{"formula": "Al3IrOs", "sg": "I4mm", "xc": "DFT-r2SCAN", "magnetic moment per atom [μ_B/atom]": 0.00}
{"formula": "MgIn2Se4", "sg": "I-4", "xc": "HSE06 with spin-orbit coupling where it matters, at 300 K", "hole density-of-states effective mass (HSE06) [m_e]": 1.61}
{"formula": "Cs4Na3CaAsTe3", "sg": "C2/m", "xc": "HSE06+D3", "formation energy [eV atom⁻¹]": -1.14}
{"formula": "TiZrScAgTe6", "sg": "P1", "case": "(001) slab", "xc": "the study of adsorption in HSE06 (starting from r2SCAN's structures)", "H adsorption energy (HSE06) [eV]": 1.03, "CO adsorption energy (HSE06) [eV]": -0.51, "HSE06 adsorption energy difference E_ads(H) − E_ads(CO) [eV]": 1.54}
{"formula": "Rh3TlO6", "sg": "Cmmm", "xc": "DFT-r2SCAN", "remark": "the magnetic order is undecided", "magnetic moment per atom [μ_B/atom]": 0.00}
{"formula": "Cu17SiP9", "sg": "I-4m2", "xc": "DFT-r2SCAN", "volumetric mass density [g/cm³]": 6.27, "signed distance to the hull of all other phases (positive above) [meV/atom]": 31, "E_coh per atom [eV atom⁻¹]": 3.86, "N(EF) [per eV per atom]": 0.31}
{"formula": "Al2BeGeN4", "sg": "I-42m", "xc": "DFT-r2SCAN", "G [GPa]": 137, "Young's modulus of elasticity [GPa]": 337}
{"formula": "tri-α-PbO2-type Ta2ZnO6", "experimental value": "band gap 4.36 eV", "xc": "DFT-r2SCAN", "calculated Eg (direct) [eV]": 3.57}
{"formula": "FeK2O4", "sg": "Pnma", "experimental value": "formation enthalpy -1.521 eV/atom", "xc": "r2SCAN+U", "formation energy [eV atom⁻¹]": -1.40}
{"formula": "HfTe8", "sg": "R-3", "xc": "r2SCAN+rVV10", "exfoliation energy (E_exf) [meV Å⁻²]": 19.0, "non-dispersion part of the exfoliation energy [meV Å⁻²]": 5}
{"formula": "MgHfGe3O9", "sg": "P-1", "case": "(20-1) surface", "xc": "DFT-r2SCAN", "surface formation energy [J/m^2]": 1.26}
{"formula": "C", "sg": "Immm", "case": "(112) slab", "experimental value": "C (graphite, P63/mmc): mean surface energy 0.11 J/m² (powder)", "xc": "r2SCAN+rVV10", "surface formation energy [J/m^2]": 0.12}